Calculated properties

r2SCAN+rVV10 run on wurtzite-structure AlN containing 12.5 at.% calcium and 12.5 at.% titanium relative to total cations, stress-free, Al₃₆Ca₆Ti₆N₄₈ SQS supercell, one configuration finished: mean net Bader charge of Al = 2.49 e, mean net Bader charge of Ti = 2.03 e, mean net Bader charge of Ca = 1.43 e, mean net Bader charge of N = -2.30 e
HSE06 ΔSCF on r2SCAN geometries run on amorphous ternary oxide containing indium and gallium in a mole ratio of 1 to 5, Ga atom (neighbours O at 1.83, 1.83, 1.90 and 1.93 Å; nearest metal Ga at 2.82 Å; 3.17 Å from the defect) at interstitial H (charge +1; as a hydroxyl; nearest metals Ga at 2.5 Å, Ga at 2.5 Å, Ga at 2.7 Å, Ga at 2.8 Å and Ga at 3.1 Å) (remark: not checked against measurements; a learned potential made the glass; without the cell's charged background, about 0.2 eV higher per unit of positive charge) finished: Ga 2p chemical shift in binding energy, referenced to the average of all Ga sites in the defect-free film = 0.55 eV
harmonic transition-state theory on r2SCAN+rVV10//rev-vdW-DF2 run on SiClCH₂CHCH₂(a) → SiCH₂CHCH₂(a) + Cl(a) on the Si-terminated (111) face of NiSi₂ (remark: the same calculation in rev-vdW-DF2 missed its lab check on barriers) finished: log10 of the forward rate constant in s⁻¹ at 200 °C = 5.3, log10 of the forward rate constant in s⁻¹ at 300 °C = 6.6, log10 of the forward rate constant in s⁻¹ at 400 °C = 7.5, log10 of the site-normalized backward rate constant in s⁻¹ at unit coverages, 300 °C = 5.8
r2SCAN+SOC + Boltzmann transport with a constant relaxation time run on Mg2Tl (P-62m), r2SCAN structure (remark: the same calculation in r2SCAN missed its lab check on Hall coefficients for a constant mean free path; a component's sign depends on the scattering that is assumed) finished: low-field Hall coefficient R0 for H ∥ a at T = 295 K = 0.538 ×10⁻¹⁰ m³/C, low-field ordinary Hall coefficient RH at 295 K for B ∥ c = -1.72 ×10⁻¹⁰ m³/C, orientation-averaged normal Hall coefficient at 295 K (low field, negative for n-type conduction) = -0.215 ×10⁻¹⁰ m³/C
ωB97M-V//ωB97X-D3(BJ) run on the gas-phase dissociation SeCl(NCO)⁺ → Se(NCO) + Cl⁺ (remark: not checked against measurements) finished: D(0 K) = 6.47 eV
DD-RSH-CAM run on alpha-Si₃N₄, point defect Cr_Si, substitutional on Wyckoff letter c (multiplicity 6), nitrogen coordination number 4, mean neighbour distance 1.74 Å (remark: a lower state may be missing; less sure for a partly filled d or f shell; this method missed its lab check) finished: (2-/-) level relative to the valence band maximum = 5.02 eV, (2-/-) level's depth below the conduction band minimum = 2.24 eV
DD-PBE0 on r2SCAN+rVV10 geometries run on TiO₂ (anatase, 8 f.u.) with Al on 2 of the Ti sites and 2 H in interstitial positions, lowest-energy configuration found, zero stress, space group P21 (remark: not checked against measurements) finished: computed energy band gap = 3.82 eV
harmonic transition-state theory on RPBE//rev-vdW-DF2 run on CH₃C(CH₂)CH₃(ads) → CH₃C(CH₂)CH₂(ads) + H(ads) on TiN(100) with mixed N/Ti termination (remark: the reactant is unbound in this method, so this means little) finished: log10 of the forward rate constant in s⁻¹ at 200 °C = -1.2, log10 of the forward rate constant in s⁻¹ at 300 °C = 1.1, log10 of the forward rate constant in s⁻¹ at 400 °C = 2.7